dication [Ni(C₄H₁₃N₃)(H₂O)₃]²⁺ in water, octahedral, triplet, ligand bound by 3 amine N; ligand, in any protonation state: diethylenetriamine | ωB97M-V/SMD//B3LYP-D4 with no outer waters | lowest Wiberg bond order from Ni to the ligand's amine N: 0.22 | highest Wiberg bond order from Ni to the ligand's amine N: 0.23 | minimum nickel–water Wiberg bond index: 0.13 | highest Wiberg bond index (WBI) between Ni and a coordinated water molecule: 0.14